HSE gives a vacancy of O next to a vacancy of Sn in rutile SnO2 in P42/mnm (charge -1, spin 1/2, about C1 symmetry, nucleus: Sn with 6 O at 2.02 to 2.08 Å, 3.93 Å from the atom with the most spin) (remark: the isotropic part lacks core polarization) a principal ¹¹⁹Sn hyperfine coupling constant of smallest magnitude of 18.8 MHz, a principal ¹¹⁹Sn hyperfine coupling constant of intermediate magnitude of 19.8 MHz and an A(¹¹⁹Sn) principal value (largest in magnitude) of 20.1 MHz.